| compound | method | result |
|---|---|---|
| 2D heterostructure PtTe2/MoxW1−xSe2 (x = 0.5) | HSE06 with r2SCAN's spin-orbit shift | theoretical Eg(Mo0.5W0.5Se2) 1.759 eV; theoretical Eg(PtTe2) 0.646 eV |
| 2D heterostructure MoxW1−xTe2 (x = 0.5)/HfSeS | HSE06 with r2SCAN's spin-orbit shift | theoretical Eg(HfSeS) 1.411 eV; theoretical Eg(Mo0.5W0.5Te2) 1.286 eV |
| 2D heterostructure PtSeTe/MoxW1−xTe2 (x = 0.25) | HSE06 with r2SCAN's spin-orbit shift | theoretical Eg(Mo0.25W0.75Te2) 1.223 eV; theoretical Eg(PtSeTe) 1.131 eV |
| 2D heterostructure ZrSeS/WSSe | HSE06 with r2SCAN's spin-orbit shift | theoretical Eg(WSSe) 1.904 eV; theoretical Eg(ZrSeS) 1.376 eV |